## tetragonal Ca₂SO [P4/mmm, no. 123]
DFT (PBEsol) results
remark: doubtful: the cell and its end members may not have kept one structure
energy of mixing ΔE_mix (reference states: CaO and CaS, both in space group Fm-3m): 276.4 meV atom⁻¹